r²SCAN+rVV10 run on wurtzite ZnO with Cd on 8.33% of the cation sites, (0001) film at -3% biaxial strain, one quasi-random Zn44Cd4O48 cell finished: mean Bader charge of Zn = 1.29 e, mean Bader charge of Cd = 1.21 e, mean Bader charge of O = -1.28 e
r²SCAN+rVV10 run on ZnO, layered hexagonal, buckling suppressed by constraint, cation-site dopants Na (8.33%) and Ga (8.33%), zero pressure, one Zn₄₀Na₄Ga₄O₄₈ SQS finished: mean Bader charge of Zn = 1.31 e, mean Bader charge of Na = 0.85 e, mean Bader charge of Ga = 1.94 e, mean Bader charge of O = -1.32 e